Simulation summary

| Crystal | Space group | System | Method | Remark | Result |
|---|---|---|---|---|---|
| tetragonal Ru₂LaGeSi | I4mm, tetragonal | - | GGA-PBEsol | - | near-Fermi-level density of states (DOS, window half-width ≈ 0.2 eV) 0.449 states/eV per atom; G_Hill 71.41 GPa; Hill Young's modulus E_H 182.0 GPa; c11 236.5 GPa; c12 121.2 GPa; c13 82.84 GPa |
| tetragonal CuO | P4₂/mmc, tetragonal | -2.4% axial strain in the [100] direction | GGA-PBEsol | - | near-Fermi-level density of states (DOS, window half-width ≈ 0.2 eV) 0.561 states/eV per atom; Fermi velocity averaged over the Fermi surface 2.954 10⁵ m/s; strain energy 3.394 meV/atom; uniaxial stress (tension positive) -3.920 GPa |
| rhombohedral Sc₂LaN | R-3m, rhombohedral | fixed YSc₂N cell | HSE | - | near-Fermi-level density of states (DOS, window half-width ≈ 0.2 eV) 0.893 states/eV per atom; Fermi velocity averaged over the Fermi surface 3.299 10⁵ m/s |
| monoclinic BiScS₂ | C2/c, monoclinic | -2.4% axial strain in the [010] direction | HSE | - | near-Fermi-level density of states (DOS, window half-width ≈ 0.2 eV) 0.127 states/eV per atom; uniaxial stress (tension positive) -2.202 GPa |
| ZrV3P2 | I4mm | - | r²SCAN | - | near-Fermi-level density of states (DOS, window half-width ≈ 0.2 eV) 0.746 states/eV per atom |
| trigonal Ni₂PdPtSi₂ | P3m1, trigonal | - | r²SCAN | - | near-Fermi-level density of states (DOS, window half-width ≈ 0.2 eV) 0.357 states/eV per atom; isotropically averaged Drude plasma energy 5.358 eV; basal-plane Drude plasma energy ħω_p 5.497 eV; intraband plasma frequency ω_p (E ∥ c) 5.069 eV; mean ρ_0 × λ over crystal directions 12.14 10⁻¹⁶ Ω m²; basal-plane resistivity scaling figure of merit (ρ_0λ) 12.12 10⁻¹⁶ Ω m² |
| orthorhombic Ir₂Mn | Cmmm, orthorhombic | under uniaxial strain of +3.6% in the [010] direction, other dimensions fixed | BEEF-vdW | - | near-Fermi-level density of states (DOS, window half-width ≈ 0.2 eV) 1.045 states/eV per atom; spin polarization near E_F 55.10 %; maximum site-projected spin moment 3.047 μ_B; strain energy 19.63 meV/atom; uniaxial stress (tension positive) 12.10 GPa |
| tetragonal Cr₂V | I4/mmm, tetragonal | - | DFT-LDA | - | near-Fermi-level density of states (DOS, window half-width ≈ 0.2 eV) 0.479 states/eV per atom; Fermi velocity averaged over the Fermi surface 5.836 10⁵ m/s |
| cubic Mo₃TiCN₃ | Pm-3m, cubic | - | LAK | - | near-Fermi-level density of states (DOS, window half-width ≈ 0.2 eV) 0.598 states/eV per atom |
| orthorhombic VTi₃CN | Imm2, orthorhombic | - | DFT-LDA | - | near-Fermi-level density of states (DOS, window half-width ≈ 0.2 eV) 0.530 states/eV per atom |
| orthorhombic Ge₂SiC | Pmm2, orthorhombic | ε_biax = +3% in the (001) plane | DFT-LDA | - | near-Fermi-level density of states (DOS, window half-width ≈ 0.2 eV) 0.217 states/eV per atom; Fermi velocity averaged over the Fermi surface 8.519 10⁵ m/s |
| D022 Al₃Ta | - | +0.75% shear, axes [100] and [001] | HSE | - | near-Fermi-level density of states (DOS, window half-width ≈ 0.2 eV) 0.108 states/eV per atom; strain energy 0.317 meV/atom; shearing stress 0.865 GPa |
| tetragonal SnIn₂AgAu₂ | P-4m2, tetragonal | ε_biax = -1.5% in the (001) plane | DFT-LDA | - | near-Fermi-level density of states (DOS, window half-width ≈ 0.2 eV) 0.331 states/eV per atom |
| HfAl2Mn3 | P4/mmm | +1.8% shear strain between [100] and [001] | GGA-PBEsol | doubtful: it relaxed to a cell whose proportions differ from the given one's by over 8% | near-Fermi-level density of states (DOS, window half-width ≈ 0.2 eV) 0.865 states/eV per atom; spin polarization near E_F -71.55 %; maximum site-projected spin moment 2.000 μ_B; strain energy 1.252 meV/atom; shearing stress 1.620 GPa |
| hexagonal CuIrLa | P-6m2, hexagonal | - | BLYP | - | near-Fermi-level density of states (DOS, window half-width ≈ 0.2 eV) 0.682 states/eV per atom; Fermi velocity averaged over the Fermi surface 3.351 10⁵ m/s |
| rhombohedral Sc₂MgC | R-3m, rhombohedral | fixed MgSc₂O cell | vdW-DF3-opt1 | - | near-Fermi-level density of states (DOS, window half-width ≈ 0.2 eV) 0.805 states/eV per atom; Fermi velocity averaged over the Fermi surface 2.460 10⁵ m/s |
| rhombohedral Rh | R-3m, rhombohedral | - | HSE | - | near-Fermi-level density of states (DOS, window half-width ≈ 0.2 eV) 1.038 states/eV per atom; Fermi velocity averaged over the Fermi surface 5.925 10⁵ m/s |
| CuIr3 | Cmmm | -1.2% uniaxial strain along [100] | HSE | - | near-Fermi-level density of states (DOS, window half-width ≈ 0.2 eV) 0.980 states/eV per atom; Fermi velocity averaged over the Fermi surface 4.502 10⁵ m/s; strain energy 2.052 meV/atom; uniaxial stress (tension positive) -4.291 GPa |
| tetragonal InZnScLu | I4/mmm, tetragonal | - | HISS+SOC | - | near-Fermi-level density of states (DOS, window half-width ≈ 0.2 eV) 0.480 states/eV per atom |
| rhombohedral MoW₄Ta₂ | R-3m, rhombohedral | - | DFT-LDA | - | near-Fermi-level density of states (DOS, window half-width ≈ 0.2 eV) 0.393 states/eV per atom |
| orthorhombic In₄PNSb₂ | Amm2, orthorhombic | - | r²SCAN | - | near-Fermi-level density of states (DOS, window half-width ≈ 0.2 eV) 0.265 states/eV per atom |
| TaPt | P4/mmm | - | SCAN | - | near-Fermi-level density of states (DOS, window half-width ≈ 0.2 eV) 0.455 states/eV per atom; Fermi velocity averaged over the Fermi surface 7.025 10⁵ m/s |
| orthorhombic GaMn | Cmcm, orthorhombic | - | HSE | - | near-Fermi-level density of states (DOS, window half-width ≈ 0.2 eV) 0.467 states/eV per atom; spin polarization near E_F -39.95 %; maximum site-projected spin moment 4.076 μ_B |
| TiAgNiAl | F-43m | on the lattice of TiRhNiAl | r²SCAN | - | near-Fermi-level density of states (DOS, window half-width ≈ 0.2 eV) 0.480 states/eV per atom; Fermi velocity averaged over the Fermi surface 3.530 10⁵ m/s; maximum site-projected spin moment 0.000 μ_B; isotropically averaged Drude plasma energy 3.497 eV; mean ρ_0 × λ over crystal directions 15.31 10⁻¹⁶ Ω m² |
| orthorhombic ZnPdZr₄ | Cmmm, orthorhombic | - | HSE | - | near-Fermi-level density of states (DOS, window half-width ≈ 0.2 eV) 0.381 states/eV per atom; G_Hill 48.13 GPa; Hill Young's modulus E_H 126.8 GPa; VRH Poisson's ratio 0.317; isotropic aggregate V_P 4.959 km s⁻¹; shear sound speed (polycrystalline) 2.567 km s⁻¹ |
| MgNbCu4 | F-43m | on the lattice of MgZrCu4 | r²SCAN | - | near-Fermi-level density of states (DOS, window half-width ≈ 0.2 eV) 0.779 states/eV per atom; isotropically averaged Drude plasma energy 3.292 eV; mean ρ_0 × λ over crystal directions 14.01 10⁻¹⁶ Ω m² |
| SrCaF2 | R-3m | - | DFT-LDA | - | near-Fermi-level density of states (DOS, window half-width ≈ 0.2 eV) 0.213 states/eV per atom; G_Hill 23.56 GPa; Hill Young's modulus E_H 62.13 GPa; c11 94.52 GPa; c12 41.63 GPa; c13 38.19 GPa |
| tetragonal AgCuSb | P4/nmm, tetragonal | - | r2SCAN-L | - | near-Fermi-level density of states (DOS, window half-width ≈ 0.2 eV) 0.359 states/eV per atom |
| trigonal Si₃C | P-3m1, trigonal | +3% axial strain in the [11-20] direction | GFN1-xTB (tight binding) | - | near-Fermi-level density of states (DOS, window half-width ≈ 0.2 eV) 0.127 states/eV per atom; strain energy 6.575 meV/atom; uniaxial stress (tension positive) 4.322 GPa |
| tetragonal PtNbSi₂ | P4/nmm, tetragonal | fixed NbNiSi₂ cell | GGA-PBEsol | - | near-Fermi-level density of states (DOS, window half-width ≈ 0.2 eV) 0.445 states/eV per atom |
| hexagonal ZnIrLa | P-6m2, hexagonal | +2.4% axial strain in the [1-100] direction | rev-vdW-DF2 | - | near-Fermi-level density of states (DOS, window half-width ≈ 0.2 eV) 0.506 states/eV per atom; Fermi velocity averaged over the Fermi surface 4.139 10⁵ m/s; strain energy 0.726 meV/atom; uniaxial stress (tension positive) 0.179 GPa |
| VWCN | P3m1 | +1.6% uniaxial strain along [11-20], other dimensions held | OFR2 | - | near-Fermi-level density of states (DOS, window half-width ≈ 0.2 eV) 0.203 states/eV per atom; Fermi velocity averaged over the Fermi surface 2.698 10⁵ m/s |